Computed values

## Si: silicon with 1 B and 2 P added, and 2 Si removed, in charge state +1, structure 8b920b
PBEsol results
energy relative to the initial configuration: -0.25 eV